Calculated properties

Calculations on trigonal La2CF2 (#164) with r²SCAN yield a distance between the nearest lanthanum and fluorine atoms of 2.55 Å and a distance between the nearest lanthanum and carbon atoms of 2.72 Å.
Calculations on Sr3BiO6 (P21/c) with r²SCAN yield a distance between the nearest bismuth and oxygen atoms of 2.08 Å and a distance between the nearest strontium and oxygen atoms of 2.43 Å.
Calculations on triclinic C16H14N2O4Zn (#2) with r2SCAN+rVV10 yield a distance between the nearest hydrogen and carbon atoms of 1.08 Å, a distance between the nearest carbon and oxygen atoms of 1.26 Å, a nearest-neighbour C–C distance of 1.33 Å, a distance between the nearest nitrogen and carbon atoms of 1.34 Å and a distance between the nearest zinc and oxygen atoms of 2.04 Å.
With r²SCAN, we obtain for orthorhombic NdIrIn2 (#63) a distance between the nearest iridium and indium atoms of 2.78 Å and a distance between the nearest neodymium and iridium atoms of 2.99 Å.
Calculations on C17H14ClN3O4S (P-1) with r2SCAN+rVV10 yield a distance between the nearest hydrogen and nitrogen atoms of 1.02 Å, a distance between the nearest carbon and hydrogen atoms of 1.08 Å, a distance between the nearest carbon and oxygen atoms of 1.22 Å, a distance between the nearest oxygen and nitrogen atoms of 1.23 Å, a distance between the nearest carbon and nitrogen atoms of 1.31 Å and a nearest-neighbour C–C distance of 1.38 Å.
Calculations on HfZr4Ge4 (P41212) with r²SCAN yield a distance between the nearest zirconium and germanium atoms of 2.66 Å and a distance between the nearest hafnium and germanium atoms of 2.76 Å.
Calculations on hexagonal AgNiSe2 (#194) with r²SCAN yield a distance between the nearest nickel and selenium atoms of 2.42 Å and a distance between the nearest silver and selenium atoms of 2.49 Å.
With r²SCAN, we obtain for rhombohedral Na2AgScF6 (#146) a distance between the nearest scandium and fluorine atoms of 2.01 Å, a distance between the nearest sodium and fluorine atoms of 2.22 Å and a distance between the nearest silver and fluorine atoms of 2.36 Å.
Calculations on CsGaH2 (Pnma) with r²SCAN yield a distance between the nearest gallium and hydrogen atoms of 1.65 Å and a distance between the nearest cesium and hydrogen atoms of 3.15 Å.
Calculations on monoclinic BaSn3Sb2 (#12) with r2SCAN+rVV10 yield a distance between the nearest tin and antimony atoms of 2.90 Å, a nearest-neighbour Sn–Sn distance of 3.04 Å and a distance between the nearest barium and antimony atoms of 3.54 Å.
With r2SCAN+rVV10, we obtain for C12H20MnN6O8S2 (C2/m) a distance between the nearest oxygen and hydrogen atoms of 0.98 Å, a distance between the nearest carbon and hydrogen atoms of 1.08 Å, a distance between the nearest carbon and nitrogen atoms of 1.18 Å, a distance between the nearest oxygen and nitrogen atoms of 1.29 Å, a distance between the nearest carbon and sulfur atoms of 1.62 Å and a distance between the nearest manganese and nitrogen atoms of 2.15 Å.
With r²SCAN, we obtain for Rb2NiPu3O12 (R-3m) a distance between the nearest plutonium and oxygen atoms of 1.86 Å, a distance between the nearest nickel and oxygen atoms of 1.99 Å and a distance between the nearest rubidium and oxygen atoms of 3.20 Å.
Calculations on V2O3F3 (P1) with r2SCAN+U yield a distance between the nearest vanadium and oxygen atoms of 1.60 Å and a distance between the nearest vanadium and fluorine atoms of 1.88 Å.
Calculations on tetragonal Mg5RhAu (#123) with r²SCAN yield a distance between the nearest magnesium and rhodium atoms of 2.68 Å, a nearest-neighbour Mg–Mg distance of 2.84 Å and a distance between the nearest magnesium and gold atoms of 2.92 Å.
With r²SCAN, we obtain for tetragonal Y4SiS3 (#139) a distance between the nearest yttrium and silicon atoms of 2.78 Å and a distance between the nearest yttrium and sulfur atoms of 2.81 Å.
With r2SCAN+U, we obtain for orthorhombic ScNpO4 (#65) a distance between the nearest neptunium and oxygen atoms of 2.06 Å and a distance between the nearest scandium and oxygen atoms of 2.08 Å.
With r2SCAN+rVV10, we obtain for monoclinic Cs2SiTe4 (#12) a distance between the nearest silicon and tellurium atoms of 2.44 Å and a distance between the nearest cesium and tellurium atoms of 3.82 Å.
With r²SCAN, we obtain for Ti2CoIr2AgAl2 (P-4m2) a distance between the nearest titanium and cobalt atoms of 2.61 Å, a distance between the nearest titanium and iridium atoms of 2.61 Å, a distance between the nearest cobalt and aluminum atoms of 2.62 Å, a distance between the nearest iridium and aluminum atoms of 2.62 Å and a distance between the nearest silver and aluminum atoms of 2.69 Å.
With r²SCAN, we obtain for tetragonal BaAu2GaSn (#129) a distance between the nearest gold and gallium atoms of 2.60 Å, a distance between the nearest gold and tin atoms of 2.88 Å and a distance between the nearest barium and gold atoms of 3.51 Å.
Calculations on monoclinic Ca2TaWO6 (#11) with r2SCAN+U yield a distance between the nearest tantalum and oxygen atoms of 1.97 Å, a distance between the nearest tungsten and oxygen atoms of 2.07 Å and a distance between the nearest calcium and oxygen atoms of 2.26 Å.
Calculations on monoclinic SrCu2(SeO3)2Cl2 (#4) with r²SCAN yield a distance between the nearest selenium and oxygen atoms of 1.69 Å, a distance between the nearest copper and oxygen atoms of 1.92 Å, a distance between the nearest copper and chlorine atoms of 2.31 Å and a distance between the nearest strontium and oxygen atoms of 2.50 Å.
Calculations on Ca6Mg2Rh (Fm-3m) with r²SCAN yield a distance between the nearest calcium and rhodium atoms of 2.70 Å and a distance between the nearest calcium and magnesium atoms of 3.82 Å.
With r²SCAN, we obtain for monoclinic Co3GeSb5 (#10) a distance between the nearest cobalt and germanium atoms of 2.47 Å and a distance between the nearest cobalt and antimony atoms of 2.51 Å.
Calculations on orthorhombic CaAgZn (#46) with r²SCAN yield a nearest-neighbour Zn–Zn distance of 2.60 Å, a distance between the nearest silver and zinc atoms of 2.65 Å and a distance between the nearest calcium and zinc atoms of 3.13 Å.
Calculations on rhombohedral Tl3U3HfS8 (#166) with r2SCAN+rVV10 yield a distance between the nearest hafnium and sulfur atoms of 2.58 Å, a distance between the nearest uranium and sulfur atoms of 2.78 Å and a distance between the nearest thallium and sulfur atoms of 3.18 Å.
With r²SCAN, we obtain for rhombohedral Cu3Mn3S8 (#166) a distance between the nearest copper and sulfur atoms of 2.25 Å and a distance between the nearest manganese and sulfur atoms of 2.36 Å.
With r2SCAN+rVV10, we obtain for tetragonal SbPCl4F6 (#85) a distance between the nearest antimony and fluorine atoms of 1.88 Å and a distance between the nearest phosphorus and chlorine atoms of 1.95 Å.
With r2SCAN+rVV10, we obtain for rhombohedral CsTl2LaI6 (#146) a distance between the nearest lanthanum and iodine atoms of 3.17 Å, a distance between the nearest thallium and iodine atoms of 3.40 Å and a distance between the nearest cesium and iodine atoms of 3.73 Å.
Calculations on monoclinic Ta3Mo5 (#10) with r²SCAN yield a nearest-neighbour Mo–Mo distance of 2.70 Å and a distance between the nearest tantalum and molybdenum atoms of 2.75 Å.
With r²SCAN, we obtain for rhombohedral ScAu2Zn2Ga2 (#166) a distance between the nearest gold and gallium atoms of 2.57 Å, a distance between the nearest gold and zinc atoms of 2.61 Å and a distance between the nearest scandium and gallium atoms of 2.87 Å.
Calculations on orthorhombic Li2VBr4 (#65) with r2SCAN+U yield a distance between the nearest vanadium and bromine atoms of 2.66 Å and a distance between the nearest lithium and bromine atoms of 2.73 Å.
With r²SCAN, we obtain for La2Fe2Si2C (C2/m) a distance between the nearest iron and carbon atoms of 1.81 Å, a distance between the nearest iron and silicon atoms of 2.33 Å and a distance between the nearest lanthanum and carbon atoms of 2.74 Å.